r²SCAN ΔSCF on r²SCAN+rVV10 geometries predicts that a surface Zr atom (bonded to 7 O, and to O of the adsorbate; 1.5 Å below the adsorbate-free surface's top heavy atom) beside reacted tBuCOOH (split into C5H9O2 (on Zr) and H (on O)) on hydroxylated m-ZrO2(-111) at a bridging OH coverage of 4.5 nm⁻² (coverage 0.75 per nm²) (remark: its lab check passed, but had no case like this; other products may be lower; less sure for a transition metal in a compound) has a XPS chemical shift of Zr 3d5/2 from the substrate component of 0.56 eV, an initial-state Zr 3d5/2 chemical shift referenced to the substrate signal of 0.53 eV and a ΔBE_final(Zr 3d5/2) vs. substrate peak of 0.03 eV.